Simulation summary

| crystal | space group | case | method | result |
|---|---|---|---|---|
| tetragonal SnCoAg2 | P4/nmm | +3.6% shear deformation between [001] and [110] | DFT-PBEsol | ⟨dNN⟩ 2.666 angstrom; shortest Co–neighbor distance in the first coordination shell 2.560 angstrom; distance from cobalt to the furthest atom in its first coordination sphere 2.890 angstrom |
| LiRuIn2 | Fm-3m | +4.5% biaxial strain in the (110) plane, other dimensions held | DFT-PBEsol | ⟨dNN⟩ 2.823 angstrom; shortest Li–neighbor distance in the first coordination shell 2.822 angstrom; distance from lithium to the furthest atom in its first coordination sphere 2.911 angstrom |